Task: estimate the HSE06 result for substitutional La on the Hf site complexed with substitutional Y on the Hf site in ordered Hf₀.₅Zr₀.₅O₂ (Pc) (polar orthorhombic phase, Hf and Zr in alternate (001) planes, charge -1, spin 1/2, about C1 symmetry, nucleus: O with 1 Zr at 2.07 Å, 1 O at 2.13 Å, 1 Y at 2.22 Å and 1 La at 2.29 Å, with the most spin) (remark: this charge is never the stable one).
Answer: local p-channel spin population (PAW-sphere projection) 0.473 electrons

Q: What does HSE06 give for Be on C's site next to Sn on C's site in C (Fd-3m) (in its lowest form at each charge)?
A: The acceptor level (0/-) above Ev is 4.96 eV, the dε(0/-1)/dP, referenced to the VBM is 13 meV/GPa and the d(EC − ET)/dp, 0/-1 level is -8 meV/GPa.

Task: estimate the PBEsol on HSE06 geometries result for an O vacancy with added H (charge -1; 0.8 Å into the amorphous SiO2 from the interface; nearest its centre are O at 1.2 Å, Si at 1.3 Å and H at 1.3 Å) in a stack of SiO₂/4H-SiC(11-20) interface (remark: atoms' shifts narrowly missed their lab check; one small model of the interface; its carriers may lie in a trap of the stack's own; the passivant doesn't stay bonded at the defect).
Answer: initial-state contribution to the defect-induced C 1s binding-energy shift of an atom 3.8 Å from the defect's center -0.21 eV, initial-state contribution to the defect-induced Si 2p binding-energy shift of an atom 3.9 Å from the defect's center -0.87 eV, initial-state contribution to the defect-induced O 1s binding-energy shift of an atom 4.1 Å from the defect's center -0.20 eV, initial-state contribution to the defect-induced Si 2p binding-energy shift of an atom 4.1 Å from the defect's center -0.43 eV and initial-state contribution to the defect-induced O 1s binding-energy shift of an atom 4.4 Å from the defect's center -0.50 eV

Task: estimate the r2SCAN result for interstitial Cl (Clᵢ) diffusion in Ti₂AlC (P6₃/mmc) (3D migration, highest saddle point, Cl with 3 Ti + 3 Al neighbours, host C atoms relaxed off-site).
Answer: QTAIM atomic charge q(Cl) -1.29 e and Cl Bader volume 18.7 Å3

Task: estimate the HSE06 result for C_O + H near the interface of amorphous SiO₂ on amorphous InGaZnO₄ (d_int = 1.2 Å (in a-SiO₂, from interface #1)) (remark: one site in one model; the passivant doesn't stay bonded at the defect).
Answer: net spin moment of the cell at charge +3 0.00 μB

Task: estimate the HSE06-D3(BJ)//r²SCAN+rVV10 result for the ligand transfer F* + TiCl4 → Cl* + TiFCl3, which hands Cl to the added Al atom (originally bonded to 5 F; already with 2 Cl in place of as many F) on α-AlF3(01-12) with one added AlF3 unit (1.92 nm² cell) (remark: not checked against measurements; other bonds change too).
Answer: ΔE_rxn (separated reactants → adsorbed products, before desorption) -1.21 eV

Task: estimate the r²SCAN on HSE06 geometries result for In on Ga's site next to a vacancy of Ga in wurtzite GaN (P63mc) (charge -1, spin 1, about Cs symmetry, nucleus: Ga with 4 N at 1.92 to 1.95 Å, 1.93 Å from the atom with the most spin, mean of 2 alike).
Answer: atomic spin population (Voronoi partitioning) -0.004 electrons

Q: What does HSE06 give for Cu_In + H near the interface of amorphous HfO₂ on amorphous In₂O₃ (d_int = 3.2 Å (in a-In₂O₃, from interface #1)) (remark: one site in one model; includes a wider rearrangement of the stack; not checked against measurements)?
A: The binding energy relative to interstitial H 4.9 Å into amorphous In₂O₃, bound positive, Fermi level at the amorphous In₂O₃ valence band edge is -0.60 eV.

Task: estimate the r²SCAN+rVV10 result for the band of the Si-N stretch of NH2 bonded to Si (mixed with the motion of the slab's own bonds; 5 modes per cell) at the reacting site before the step N-H* + Hf(NMe2)4 → N-Hf(NMe2)3* + HNMe2 on β-Si3N4(0001) with 6.0 NH2 and 6.0 NH per nm² (1.5 nm² cell) (remark: such values missed their lab check in r2SCAN+rVV10).
Answer: harmonic wavenumber of the lowest mode in the band 824 cm^-1, maximum harmonic wavenumber among the band's modes 848 cm^-1, harmonic frequency (E ⊥ surface) 848 cm^-1 and harmonic vibrational frequency (E ∥ surface) 831 cm^-1

Task: estimate the ωB97M-V//ωB97X-D3(BJ) result for the gas-phase dissociative ionization e⁻ + MgPhCl → MgPh + Cl⁺ + 2 e⁻ (remark: not checked against measurements).
Answer: thermodynamic threshold energy at 0 K 17.89 eV

Q: What does HSE06 on r²SCAN geometries give for bulk InSb (F-43m) in which 3.12% of the indium sites are occupied by boron (impurity density 4.5×10²⁰ cm⁻³) (ordered neutral dopants, r2SCAN+rVV10 lattice parameters of the pristine host, spin-orbit coupling neglected) (remark: not checked against measurements)?
A: The number of free carriers per dopant atom in the host bands is 0.00, the calculated band gap of the pristine host is 0.317 eV and the calculated doped-supercell band gap (filled to empty bands, sampled k-points) is 0.167 eV.

Q: What does DD-r²SCAN give for substitutional Si on the Hf site in ferroelectric orthorhombic HfO₂ (overall spin moment 0 μB when the defect charge is 0, 1 μB when it is -1, metastable arrangement when it is 0) (remark: from an extrapolated curve; such values missed their lab check)?
A: The Franck–Condon relaxation energy in charge state -1 after a vertical transition from charge state 0 is 2.07 eV and the Huang–Rhys S of the final charge state -1 after a vertical transition at the geometry of charge state 0 is 71.

Task: estimate the r²SCAN+rVV10 result for the band of the antisymmetric C-H stretch of CH3 bonded to N (the higher in wavenumber of 2 such; 5 modes per cell) at the reacting site before the step O-Mo(NMe2)3* → O-MoH(NMe2)2* + MeN=CH2 (earlier: Mo(NMe2)4 binds at O-H and loses NMe2 as HNMe2) on α-cristobalite SiO₂(101) with a single-silanol density of 4.9 nm⁻² (simulation cell of 1.6 nm²).
Answer: mean bond length ⟨r⟩ of the stretching bonds 1.092 Å and Cartesian spring constant between the bonded atoms along the internuclear axis 30.0 eV/Å²

Q: What does CCSD(T)//ωB97X-D3(BJ) give for the gas-phase dissociative ionization e⁻ + GeCl3(OEt) → GeCl3⁺ + OEt + 2 e⁻ (remark: not checked against measurements; a structure keeps a stray imaginary mode)?
A: The thermodynamic threshold energy at 0 K is 12.29 eV.

Q: What does r2SCAN give for an O atom (bonded to 1 In, 1 Ga and 1 Zn; 1.64 Å from the defect) at interstitial H (charge +1; as a hydroxyl; nearest metals Ga at 2.3 Å, Zn at 2.3 Å, Zn at 2.7 Å, Ga at 2.8 Å and In at 3.0 Å) in amorphous InGaZnO4 of low density (5.53 g/cm³) (remark: not checked against measurements; a learned potential made the glass; without the cell's charged background, about 0.2 eV higher per unit of positive charge; with the core hole its sign may differ)?
A: The initial-state O 1s core-level binding energy shift relative to the O average in the defect-free film is 0.37 eV and the ΔEB(O 1s, initial state) with respect to the same site in the defect-free cell is 0.46 eV.

Q: What does transition-state theory on PBEsol with r²SCAN+rVV10's prefactor give for a single Y adatom on Pt(100) (remark: the same calculation in r2SCAN+rVV10 missed its lab check on barriers; the prefactor is assumed, and may be tenfold off)?
A: The surface exchange rate per path for the adatom at 25 °C is 7e-05 s⁻¹, the surface exchange rate per path for the adatom at 100 °C is 0.15 s⁻¹, the surface exchange rate per path for the adatom at 250 °C is 920 s⁻¹ and the surface exchange rate per path for the adatom at 400 °C is 120000 s⁻¹.